- L12 Mn3Sb [Pm-3m]: DFT (r2SCAN) B0 70 GPa